LDA gives monoclinic Al4SiO8(001) surface in #12 (22.1 Å film) an EA of 4.4 eV.
PBEsol predicts that a (100)-oriented surface of monoclinic indium scandium oxide (InScO3) in #12 (11.5 Å film) has an EA of 4.2 eV.
HSE06@PBE gives a two-dimensional crystal of orthorhombic BN (boron nitride) in #42 (5 layers) an EA of 1.0 eV. In experiments on BN (cubic, F-43m), the electron affinity is -0.3 eV.
PBEsol gives zincblende indium antimonide(110) surface (7.0 Å film) an EA of 4.3 eV. Measurements on the (110) surface of InSb (F-43m) find an electron affinity of 4.59 eV (single crystal, (110) face, photoelectric threshold minus gap).
LDA predicts that orthorhombic In2AlAs2Sb(010) surface in #44 (8.7 Å film) has an EA of 4.2 eV.
HSE06@PBE predicts that the (11-20) surface of GaAl2P3 in P3m1 (5.8 Å film) has an EA of 4.9 eV.
r2SCAN+rVV10 gives a two-dimensional crystal of rhombohedral chromium(III) chloride (2 layers) an EA of 4.9 eV.
LDA gives a (11-20)-oriented surface of trigonal lead aluminum hafnium oxide (PbAl2HfO6) in #164 (7.0 Å film) an EA of 3.2 eV.